Simulation summary

formula	symmetry	system	method	magnetic ions' share of the states at the poorer edge of the gap by DMFT, taken as 0 if there is no gap or a wide band sets it [%]
Sr₂NiPd₃	#166	double counting: fixed, bands: r2scan, kelvin: 600	r2SCAN+DMFT at 600 K with a fixed double counting	0.00